Calculated properties

CrMoB₃ (C2/m), superlattice with 2/2 periodicity by PBEsol+DMFT → computed bandgap 0.00 eV
TiCdMg₂ (P4/mmm) by HSE06 hybrid DFT → computed bandgap 0.00 eV